DFT results

At the r²SCAN+rVV10 shifted to the HSE06 gap level, triclinic C8H3Cl3N2O2 (P-1) shows an onset of direct absorption at 1 per μm of 3.92 eV, a theoretical onset above band gap of 0.04 eV, an onset of direct absorption at 10 per μm of 3.95 eV, a direct absorption at 589 nm of 0.00 per μm and an efficiency of an ideal solar cell 0.5 μm thick by direct absorption of 0.1 %.

According to r²SCAN shifted to the HSE06 gap, monoclinic lithium gallium aluminum oxide (Li3GaAl2O6) (C2/m) has an onset of direct absorption at 1 per μm of 7.47 eV, a theoretical onset above band gap of 0.28 eV, an onset of direct absorption at 10 per μm of 7.71 eV, a direct absorption at 589 nm of 0.00 per μm and an efficiency of an ideal solar cell 0.5 μm thick by direct absorption of 0.0 %.

At the r²SCAN+rVV10 shifted to the HSE06 gap level, orthorhombic Rb(N2)(N3) (Pmmn) shows an onset of direct absorption at 1 per μm of 4.49 eV, a theoretical onset above band gap of 0.06 eV, an onset of direct absorption at 10 per μm of 4.83 eV, a direct absorption at 589 nm of 0.00 per μm and an efficiency of an ideal solar cell 0.5 μm thick by direct absorption of 0.0 %.

According to r²SCAN shifted to the HSE06 gap, monoclinic LiAl(SeO4)2 (C2/m) has an onset of direct absorption at 1 per μm of 5.80 eV, a theoretical onset above band gap of 0.58 eV, an onset of direct absorption at 10 per μm of 6.58 eV, a direct absorption at 589 nm of 0.00 per μm and an efficiency of an ideal solar cell 0.5 μm thick by direct absorption of 0.0 %.